Simulation summary

Fe2Rh4SnPb in Cmmm
functional: r²SCAN
E_form: -0.23 eV atom⁻¹